First-principles data

A surface O atom (bonded to Si, and to Si of the adsorbate; 0.4 Å below the adsorbate-free surface's top heavy atom) beside the adsorbed product of the step O-H* + Si(OEt)4 → O-Si(OEt)3* + EtOH on OH-terminated α-cristobalite SiO₂(101) bearing 4.9 single Si–OH groups per square nanometer (coverage 0.61 × 10¹⁴ cm⁻²) was studied in PBEsol ΔSCF on r2SCAN+rVV10 geometries (remark: its lab check passed, but had no case like this; the product may have lower forms), where its O 1s XPS binding energy referred to the vacuum level of the surface before adsorption and calibrated to a single measured peak equals 538.01 eV and its XPS chemical shift of O 1s from the substrate component equals 0.07 eV.